DFT results

## Co3RhCu4Al8 (space group Imm2)
hybrid DFT (HSE06) results
remark: doubtful: it includes the strain energy of another functional's geometry
energy of mixing from RhCuAl2 and CoCuAl2 in the Cmme structure: 4.391 meV/atom